{"compound": "CsSb(BO3)2", "space_group": "#167", "system": "species: H2O", "method": "r2SCAN", "exothermicity of the H2O uptake reaction [eV per molecule]": 0.89, "H2O mass uptake (step 1) [%]": 2.4}
{"compound": "CsAgHg3O4", "space_group": "#111", "system": "species: H2O", "method": "r2SCAN", "exothermicity of the H2O uptake reaction [eV per molecule]": 1.05, "H2O mass uptake (step 1) [%]": 3.0}